crystal	space group	case	method	remark	result
(001) cubic TlTaF6 surface	Fm-3m	9.4-Å-thick slab	PBEsol	-	electron affinity 2.98 eV
K2NiF4-type dicalcium silicate	I4/mmm	substitutional Ti on the Ca site, substituted fraction x = 1/10	BEEF-vdW	doubtful: it includes the strain energy of another functional's geometry	substitution energy 3.62 eV
(100) tetragonal Hf2Zn surface	I4/mmm	11.2-Å-thick slab	r2SCAN	-	density of states within about 0.2 eV of the Fermi level 0.928 states/eV per atom
monoclinic ordered Zr0.5Ti0.5Se2	P2/m	substitutional Zn on the Ti site, substituted fraction x = 1/4	r2SCAN+rVV10	-	density of states within about 0.4 eV of the Fermi level 0.351 states/eV per atom
Y5Rh2Ag	Fmmm	-	r2SCAN+SOC	-	density of states within about 0.4 eV of the Fermi level 0.847 states/eV per atom
wolframite-type GaTaO4	P2/c	(001) surface, 7.4 Å film	HSE06	-	ionization energy 7.84 eV
cubic Lu3TlC	Pm-3m	substitutional Cl on the C site, substituted fraction x = 1/8	r2SCAN+SOC	doubtful: it includes the strain energy of another functional's geometry	substitution energy 0.44 eV
CaHfIr	P4/nmm	-	PBEsol	-	volume 23.8 Å³/atom
layered perovskite distrontium ruthenate	I4/mmm	-	PBEsol+DMFT	-	largest lasting moment of a d shell in the paramagnet 0.832 μB; largest instantaneous moment of a d shell 1.729 μB
rhombohedral HfZrAsP	R3m	neutral N in an interstitial position, 28-atom supercell	r2SCAN	-	density of states within about 0.4 eV of the Fermi level 0.211 states/eV per atom
monoclinic MnCo2Ni12	C2/m	-	PBEsol	-	energy of formation 0.01 eV/atom
tetragonal ordered AlP0.5As0.5	P4/mmm	-	WC	-	density of states within about 0.4 eV of the Fermi level 0.336 states/eV per atom
(100) orthorhombic NbFe4B2 surface	Cmmm	5.0-Å-thick slab	HSE06	-	calculated band gap 0.00 eV
hexagonal ScNi6P4	P-6m2	neutral Sc antisite on the Ni site (4-fold site), 33-site supercell, all Δμ = 0 relative to the elemental phases	PBEsol	-	defect formation energy 1.04 eV
tetragonal Ta2Ru5Co	P4/mmm	-	BEEF-vdW	-	density of states within about 0.4 eV of the Fermi level 1.168 states/eV per atom
Zr2CoNi	P21/m	(010) surface, 8.0 Å film	TASK	-	density of states within about 0.2 eV of the Fermi level 0.757 states/eV per atom
HfTiV8Si6	C2	neutral Hf-on-V antisite, 32-atom cell, from the pure elements	GAM	doubtful: it includes the strain energy of another functional's geometry	defect formation energy 0.24 eV
orthorhombic trivanadium heptoxide	Pmmn	-	r2SCAN+D3(BJ)	-	lattice constant a 5.371 Å; lattice constant b 10.54 Å; lattice constant c 4.286 Å
tetragonal Ta2PtCoCu2Al2	P-4m2	-	PBEsol	-	volume 13.9 Å³/atom
Mg2Cd3Se2Te3	I-4m2	Bi substituting for Mg, 1 in 6	r2SCAN+rVV10	-	net spin moment of the cell 1 μB; largest spin moment on one atom 0.358 μB
monoclinic Cd2Sn2P3As	C2	-	PET-OMat-S+D3(BJ) (machine-learned potential)	-	volume 26.0 Å³/atom
cubic BaSrMgTaO6	F-43m	neutral Mg antisite on the Sr site, 40-site supercell, all Δμ = 0 relative to the elemental phases	TM	doubtful: it includes the strain energy of another functional's geometry	defect formation energy 2.86 eV
orthorhombic Ti5Ni6Al	Immm	-	MACE-MPA-0 (machine-learned potential)	-	lowest optical phonon at the zone centre (negative if imaginary) 44.50 cm⁻¹
hexagonal sodium peroxide	P63/mmc	substitutional N on the O site, substituted fraction x = 1/16	HSE06	doubtful: the run may have ended in a false, metastable or unconverged electronic or spin state	calculated widest gap near the Fermi level 1.128 eV; calculated gap between filled and empty levels 0.921 eV
Ag7Cu2	C2/m	neutral Ag vacancy (site 2 of 4), 36-atom cell	r2SCAN	-	density of states within about 0.4 eV of the Fermi level 0.277 states/eV per atom
tetragonal SrCaAl4Po8	P422	-	r2SCAN	-	mean electron mass 0.25 m_e
Hf4Rh3Zn	I4/mmm	(100) surface, 11.6 Å film	vdW-DF3-opt2	-	calculated band gap 0.00 eV
Zr8CN7	P4/mmm	neutral Zr vacancy (site 2 of 4), 32-atom cell, from the pure elements	r2SCAN	-	defect formation energy 4.20 eV
monoclinic Ta2W3Mo2	C2/m	neutral missing Ta atom, 28-atom supercell	r2SCAN	-	density of states within about 0.4 eV of the Fermi level 0.559 states/eV per atom
orthorhombic CdZnGeO4	I212121	substitutional Sn on the Ge site, substituted fraction x = 1/4	HSE06	-	calculated widest gap near the Fermi level 3.046 eV; calculated gap between filled and empty levels 3.046 eV
(010) monoclinic CuGeSiP3 surface	Cm	5.6-Å-thick slab	PBEsol	-	work function 5.22 eV
tetragonal LaAg2CdIn	P4/mmm	-	optB86b-vdW	doubtful: it includes the strain energy of another functional's geometry	energy of formation -0.22 eV/atom